Simulation summary

## ZnAlAsSe [R3m], -1.5% biaxial strain in the (0001) plane, other dimensions held
DFT (PBEsol) results
computed energy band gap: 1.4 eV